DFT results

1. GaIrSe in P2$_1$/c, without spin polarization: r2SCAN+rVV10 density 10.86 g/cm³, cohesive energy 4.85 eV/atom
2. Hf$_3$Co$_7$Be$_2$ in R$\bar{3}$m: DFT-PBE density 10.78 g/cm³, energy above competing phases -25 meV/atom, cohesive energy 5.52 eV/atom, states at Fermi level 1.08 per eV per atom
3. Ca$_4$CdSb$_4$ in Cmce: r2SCAN+rVV10 density 4.80 g/cm³, energy above competing phases 79 meV/atom, cohesive energy 3.31 eV/atom
4. CsPt2Hg3 in P6/mmm: r2SCAN+rVV10 density 12.43 g/cm³, cohesive energy 2.74 eV/atom, states at Fermi level 0.312 per eV per atom
5. wolframite-type ScTaO$_4$: DFT-r2SCAN density 6.89 g/cm³, energy above competing phases -71 meV/atom, cohesive energy 7.37 eV/atom
6. Zn3WN4 in Pmn21: DFT-PBE density 7.22 g/cm³, energy above competing phases -100 meV/atom, cohesive energy 4.35 eV/atom
7. Y$_2$Pt$_2$AuPb$_2$ in P$\bar{4}$m2: DFT-r2SCAN density 12.17 g/cm³, energy above competing phases 60 meV/atom, cohesive energy 4.90 eV/atom, states at Fermi level 0.38 per eV per atom
8. Sc$_2$CrBe$_3$ in R$\bar{3}$m: DFT-r2SCAN density 3.29 g/cm³, energy above competing phases 167 meV/atom, cohesive energy 3.83 eV/atom, states at Fermi level 0.59 per eV per atom
9. FeOsO4 in I41md: r2SCAN+U density 8.06 g/cm³
10. LiB$_4$F$_{13}$ in P1: DFT-r2SCAN density 2.34 g/cm³, cohesive energy 5.14 eV/atom
11. EuTl in Pm$\bar{3}$m: DFT-r2SCAN density 9.53 g/cm³, energy above competing phases -97 meV/atom, cohesive energy 2.66 eV/atom, states at Fermi level 0.83 per eV per atom
12. Mn$_2$Fe$_2$Co in P4/nmm: DFT-r2SCAN density 7.65 g/cm³, cohesive energy 4.18 eV/atom, states at Fermi level 0.498 per eV per atom
13. Nb$_3$Co$_2$Si in Fd$\bar{3}$m: DFT-r2SCAN density 8.16 g/cm³, energy above competing phases 64 meV/atom, cohesive energy 5.91 eV/atom, states at Fermi level 0.75 per eV per atom
14. KClF$_4$ in I4/mcm: r2SCAN+rVV10 density 2.58 g/cm³, energy above competing phases -95 meV/atom, cohesive energy 2.56 eV/atom
15. Th4Pa3Ru3 in Pnma: DFT-r2SCAN density 12.46 g/cm³, energy above competing phases 29 meV/atom, cohesive energy 6.55 eV/atom, states at Fermi level 1.16 per eV per atom
16. LuAcCl$_6$ in C2: r2SCAN+rVV10 density 3.98 g/cm³, energy above competing phases 111 meV/atom, cohesive energy 4.72 eV/atom
17. VO(AsO$_4$) in P1: r2SCAN+U density 3.79 g/cm³
18. epsilon-TiH$_2$ in I4/mmm: DFT-PBE density 3.84 g/cm³, energy above competing phases -64 meV/atom, cohesive energy 3.77 eV/atom, states at Fermi level 0.35 per eV per atom; vs expt.: density 3.91 g/cm³ (face-centred tetragonal); TiH2 (phase not stated): cohesive energy 3.59 eV per atom
19. EuAuGe in P6$_3$/mmc: DFT-r2SCAN density 9.86 g/cm³, energy above competing phases 28 meV/atom, cohesive energy 3.94 eV/atom, states at Fermi level 1.21 per eV per atom
20. BaGaGe in P6$_3$/mmc: DFT-r2SCAN density 5.56 g/cm³, energy above competing phases -21 meV/atom, cohesive energy 3.57 eV/atom, states at Fermi level 0.45 per eV per atom
21. MgZn2-type ZrMn$_2$: BEEF-vdW density 7.50 g/cm³, states at Fermi level 0.90 per eV per atom
22. SrBiO$_2$I in I4mm: r2SCAN+rVV10 density 6.71 g/cm³
23. La$_2$GaGe$_2$ in Immm: DFT-r2SCAN density 6.60 g/cm³, energy above competing phases 108 meV/atom, cohesive energy 4.47 eV/atom, states at Fermi level 0.66 per eV per atom
24. Si2H5Cl in Cmc21: r2SCAN+D4 density 1.20 g/cm³, energy above competing phases 35 meV/atom
25. Sr$_4$Fe$_3$ZrO$_{12}$ in P4/mbm: r2SCAN+U density 5.53 g/cm³, energy above competing phases 17 meV/atom, states at Fermi level 0.09 per eV per atom
26. Hg$_2$SnSe$_4$ in I$\bar{4}$: DFT-r2SCAN density 6.83 g/cm³, energy above competing phases 1 meV/atom, cohesive energy 2.37 eV/atom; vs expt.: density 7.03 g/cm³ (thiogallate (defect chalcopyrite), directly measured density)
27. Fe$_7$NiRh in R3: DFT-r2SCAN density 8.47 g/cm³, energy above competing phases 41 meV/atom, cohesive energy 4.81 eV/atom, states at Fermi level 0.56 per eV per atom
28. SrAlSnH in P3m1: DFT-r2SCAN density 4.34 g/cm³, energy above competing phases -65 meV/atom, cohesive energy 3.29 eV/atom
29. TlV3O6(SeO3)2 in P63: r2SCAN+rVV10 density 4.82 g/cm³, energy above competing phases -16 meV/atom, cohesive energy 5.01 eV/atom
30. MgBe$_3$S$_4$ in I$\bar{4}$2m: r2SCAN+rVV10 density 2.30 g/cm³, energy above competing phases 75 meV/atom, cohesive energy 4.50 eV/atom
31. tetragonal LaBiOS$_2$: DFT-PBE density 6.07 g/cm³, energy above competing phases 4 meV/atom, cohesive energy 4.96 eV/atom
32. Sc$_6$BeP in P2$_1$/m: DFT-r2SCAN density 3.07 g/cm³, energy above competing phases 61 meV/atom, cohesive energy 4.34 eV/atom, states at Fermi level 0.68 per eV per atom